Simulation summary

formula, space group, method, magnetization M [μB/atom]
KAuSn, I4/mmm, r2SCAN meta-GGA, 0.00
Zn3InAlSe6, R3, r²SCAN+rVV10, 0.00
Hg2In5Te2, Cmce, r²SCAN+rVV10, 0.00
Mg3Fe8Al, P3m1, r2SCAN meta-GGA, 1.63
Ti6Al2O, Fm-3m, r2SCAN meta-GGA, 0.00
Cu3AsS4, I-42m, r²SCANh, 0.00
CaCu2O2, P41212, r2SCAN meta-GGA, 0.00
Ca3PN, Pm-3m, r²SCAN+rVV10, 0.00